First-principles data

Task: estimate the B3LYP-D4/C-PCM result for the first transition state in the aqueous cleavage of the B-N bond of B(OH)2-NHB(NH2)2 (a cluster model of boron nitride) by HF with H3O⁺ (3 further explicit waters, etchant at 1 mol/L, its parts already together, associative path; at this point: B-F forms and H transfer).
Answer: B-N distance (bond to the leaving group) 1.471 Å, magnitude of the imaginary frequency 258 cm-1, B-F distance (forming bond) 1.860 Å and angle between the forming bond and the bond to the leaving group 104 degrees

Task: estimate the B3LYP-D4/C-PCM result for the third transition state in the aqueous cleavage of the B-N bond of B(OH)2-NHSiH3 (a cluster model of SiBN) by acid hydrolysis with H3O⁺ (3 further explicit waters, etchant at 1 mol/L, associative path; at this point: B-N breaks).
Answer: B-N distance (bond to the leaving group) 2.231 Å and magnitude of the imaginary frequency 192 cm-1

Task: estimate the B3LYP-D4/C-PCM result for the second transition state in the aqueous cleavage of the B-N bond of B(OH)2-NHBH2 (a cluster model of boron nitride) by acid hydrolysis with H3O⁺ (3 further explicit waters, etchant at 1 mol/L, associative path; at this point: H transfer).
Answer: B-N distance (bond to the leaving group) 1.564 Å and magnitude of the imaginary frequency 1006 cm-1

Q: What does ωB97X-D3(BJ) give for the transition state of the gas-phase ligand exchange Cu(Me-amd) + BH3 → CuH + BH2N(C(CH3)(NCH3))(CH3) (singlet path, step 2 of 2; Me-amd: N,N'-dimethylacetamidinate)?
A: The B-N distance (bond that the reaction forms) is 1.49 Å and the B-N Mayer bond order (bond that the reaction forms) is 0.97.

Task: estimate the B3LYP-D4/C-PCM result for the second intermediate in the aqueous cleavage of the B-N bond of B(OH)2-NHB(NH2)2 (a cluster model of boron nitride) by F⁻ (3 further explicit waters, etchant at 1 mol/L, associative path; at this point: adduct).
Answer: B-N distance (bond to the leaving group) 1.656 Å, B-F distance (new bond) 1.438 Å and angle between the new bond and the bond to the leaving group 104 degrees

Q: What does B3LYP-D4/C-PCM give for the third transition state in the aqueous cleavage of the B-N bond of B(OH)2-NHB(NH2)2 (a cluster model of boron nitride) by HF with H3O⁺ (3 further explicit waters, etchant at 1 mol/L, its parts already together, associative path; at this point: B-N breaks)?
A: The B-N distance (bond to the leaving group) is 2.067 Å and the magnitude of the imaginary frequency is 286 cm-1.

Q: What does PBE0-D3(BJ) give for gaseous B(NH2)2(NMe2)?
A: The B-N distance (centre to ligand) is 1.428 Å, the intrinsic atomic orbital charge on the central B is 0.42 e and the Bader charge on the central B is 2.27 e.

Q: What does ωB97X-D3(BJ) give for gaseous B(NH3)⁺ (singlet, cation of: ammineboron)?
A: The B-N distance is 1.596 Å.

Q: What does PBE0-D3(BJ) give for gaseous B(NMe2)(OiPr)2?
A: The B-N distance (centre to ligand) is 1.410 Å, the B-O distance (centre to ligand) is 1.380 Å, the intrinsic atomic orbital charge on the central B is 0.56 e and the Bader charge on the central B is 2.33 e.

Task: estimate the PBE0-D3(BJ) result for gaseous B(NEtMe)3.
Answer: B-N distance (centre to ligand) 1.437 Å, intrinsic atomic orbital charge on the central B 0.35 e and Bader charge on the central B 2.24 e

Task: estimate the B3LYP-D4/C-PCM result for the second intermediate in the aqueous cleavage of the B-N bond of B(OH)2-NHB(NH2)2 (a cluster model of boron nitride) by HF with H3O⁺ (3 further explicit waters, etchant at 1 mol/L, its parts already together, associative path; at this point: adduct).
Answer: B-N distance (bond to the leaving group) 1.643 Å, B-F distance (new bond) 1.428 Å and angle between the new bond and the bond to the leaving group 103 degrees

Q: What does B3LYP-D4/C-PCM give for the second intermediate in the aqueous cleavage of the B-N bond of B(NH2)(OH)-NHB(NH2)2 (a cluster model of boron nitride) by acid hydrolysis with H3O⁺ (3 further explicit waters, etchant at 1 mol/L, associative path; at this point: adduct)?
A: The B-N distance (bond to the leaving group) is 1.517 Å.